r2SCAN on r2SCAN+rVV10 geometries gives reacted Zr(NMe2)4 (turned into C8H26N4Zr (with H2 from the slab, on O)) on hydroxylated m-HfO$_2$(-111) with 2.3 terminal OH, 2.3 bridging OH and 2.3 H$_2$O per nm² (at a coverage of 0.76/nm²) (remark: other products may be lower) a shift of the vacuum level by the adsorbate (relative to the adsorbate-free surface) of -1.35 eV.
r2SCAN-D4/SMD//B3LYP-D4 gives Si-Si bond oxidation by H$_2$O$_2$ in water (silicon cluster model Si(SiH$_3$)(OH)$_2$-SiH$_3$) (2 additional explicit water molecules, 1 M etchant, stepwise oxidation) (remark: this method missed its lab check; in ωB97M-V/SMD it lies below a neighboring minimum, so is no barrier from that side) a Gibbs energy of the first transition state relative to the separated reactants (Si-O forms and 2 H transfers, 25 °C) of 58.5 kJ/mol and a Gibbs energy of the second transition state relative to the separated reactants (H transfer, 25 °C) of 58.2 kJ/mol.